| Compound | Symmetry | Method | Result |
|---|---|---|---|
| YRuSn2 | Cmcm | r²SCAN | interband ε2 (0.5 eV) 33; interband ε2 (0.75 eV) 30; interband ε2 (1 eV) 16; interband ε2 (1.25 eV) 16; interband ε2 (1.5 eV) 22; interband ε2 (2 eV) 16 |
| La₂Pt₃AuSb₄ | P4̄m2, no. 115 | r²SCAN | wavelength (dip in reflectance) 700 nm; reflectance (dip in reflectance) 49 % |